Simulation summary

Within r²SCAN+rVV10, dicobalt hexacarbonyl tert-butylacetylene adsorbed on bare hexagonal La2O3(0001) (molecular adsorption, coverage 0.83 nm⁻²) is found to have a slab deformation energy of 1.49 eV, a ΔE_def of the adsorbate of 1.96 eV, an interaction energy between the deformed adsorbate and the deformed surface of -5.12 eV and an adsorption energy contribution from nonlocal vdW correlation of -0.92 eV. Within r²SCAN+rVV10, Si2H6 adsorbed on aminated monoclinic HfO2(001), with 3.8 bridging NH2 and 3.8 bridging OH per nm² (coverage 0.95 per nm², intact) (remark: the surface is metastable, as it has a lower form) is found to have a slab deformation energy of 0.02 eV, a ΔE_def of the adsorbate of 0.02 eV, an interaction energy between the deformed adsorbate and the deformed surface of -0.54 eV and an adsorption energy contribution from nonlocal vdW correlation of -0.29 eV. CHF3 adsorbed on bare AlN(10-10) (coverage 1.08 per nm², intact) was studied in r²SCAN+rVV10, where its slab deformation energy equals 0.08 eV, its ΔE_def of the adsorbate equals 0.09 eV, its interaction energy between the deformed adsorbate and the deformed surface equals -0.98 eV, its adsorption energy contribution from nonlocal vdW correlation equals -0.21 eV, its change in zero-point energy upon adsorption equals 0.02 eV and its highest normal-mode wavenumber of the adsorbate in the harmonic approximation equals 3099 cm-1. WF6 adsorbate on a bare α-Al2O3(1-102) slab (molecular adsorption, coverage 0.82 nm⁻²) was studied in r²SCAN+rVV10 (remark: partly dissociated, with a bond stretched by over 18%; a bond of the surface opens), where its slab deformation energy equals 2.55 eV, its ΔE_def of the adsorbate equals 5.36 eV, its interaction energy between the deformed adsorbate and the deformed surface equals -11.30 eV and its adsorption energy contribution from nonlocal vdW correlation equals -0.49 eV. Within r²SCAN+rVV10, CO adsorbed on bare Ni(100) (coverage 1.04 per nm², intact) is found to have a slab deformation energy of 0.04 eV, a ΔE_def of the adsorbate of 0.26 eV, an interaction energy between the deformed adsorbate and the deformed surface of -2.45 eV, an adsorption energy contribution from nonlocal vdW correlation of -0.17 eV, a change in zero-point energy upon adsorption of 0.03 eV and a highest normal-mode wavenumber of the adsorbate in the harmonic approximation of 1672 cm-1. CoCp2 adsorbed on bare Pt(111) (molecular adsorption, coverage 0.94 nm⁻²) was studied in r²SCAN+rVV10 (remark: partly dissociated, with a bond stretched by over 18%), where its slab deformation energy equals 0.75 eV, its ΔE_def of the adsorbate equals 8.67 eV, its interaction energy between the deformed adsorbate and the deformed surface equals -12.50 eV and its adsorption energy contribution from nonlocal vdW correlation equals -1.17 eV. Within r²SCAN+rVV10, MoO2Cl2 adsorbed on bare diamond(100), with symmetric dimers (2×1) (coverage 0.99 per nm², intact) (remark: partly dissociated, with a bond stretched by over 18%) is found to have a slab deformation energy of 1.75 eV, a ΔE_def of the adsorbate of 5.78 eV, an interaction energy between the deformed adsorbate and the deformed surface of -10.46 eV, an adsorption energy contribution from nonlocal vdW correlation of -0.58 eV, a change in zero-point energy upon adsorption of 0.06 eV and a highest normal-mode wavenumber of the adsorbate in the harmonic approximation of 1080 cm-1. CoCp2 adsorbed on bare Ir(111) (molecular adsorption, coverage 0.98 nm⁻²) was studied in r²SCAN+rVV10 (remark: partly dissociated, with a bond stretched by over 18%), where its slab deformation energy equals 0.38 eV, its ΔE_def of the adsorbate equals 5.12 eV and its interaction energy between the deformed adsorbate and the deformed surface equals -8.31 eV. InMe3 adsorbed on GaAs(100)-(2×2), ending in As dimers with one H each (molecular adsorption, coverage 0.78 nm⁻²) was studied in r²SCAN+rVV10 (remark: at best metastable, as a reacted form is lower in r2SCAN+rVV10), where its slab deformation energy equals 0.05 eV, its ΔE_def of the adsorbate equals 0.09 eV, its interaction energy between the deformed adsorbate and the deformed surface equals -1.01 eV and its adsorption energy contribution from nonlocal vdW correlation equals -0.37 eV. W(NtBu)2(NMe2)2 adsorbed on chlorinated rutile TiO2(110), with 2.6 terminal Cl and 2.6 bridging Cl per nm² (molecular adsorption, coverage 0.44 nm⁻²) was studied in r²SCAN+rVV10 (remark: the gap nearly closes, so it's sensitive to the cell and method), where its slab deformation energy equals 0.10 eV, its ΔE_def of the adsorbate equals 0.04 eV, its interaction energy between the deformed adsorbate and the deformed surface equals -1.42 eV and its adsorption energy contribution from nonlocal vdW correlation equals -0.79 eV. Within r²SCAN+rVV10, CF4 on fluorinated rutile SnO2(110) (4.7 terminal F and 4.7 bridging F per nm²) (molecular adsorption, coverage 0.78 nm⁻²) is found to have a slab deformation energy of 0.00 eV, a ΔE_def of the adsorbate of 0.00 eV, an interaction energy between the deformed adsorbate and the deformed surface of -0.25 eV, an adsorption energy contribution from nonlocal vdW correlation of -0.16 eV, a change in zero-point energy upon adsorption of 0.02 eV and a highest normal-mode wavenumber of the adsorbate in the harmonic approximation of 1259 cm-1. PH3 adsorbed on the clean m-WO3(001) surface (molecular adsorption, coverage 0.92 nm⁻²) was studied in r²SCAN+rVV10, where its slab deformation energy equals 0.18 eV, its ΔE_def of the adsorbate equals 0.08 eV, its interaction energy between the deformed adsorbate and the deformed surface equals -1.16 eV, its adsorption energy contribution from nonlocal vdW correlation equals -0.23 eV, its change in zero-point energy upon adsorption equals 0.09 eV and its highest normal-mode wavenumber of the adsorbate in the harmonic approximation equals 2491 cm-1.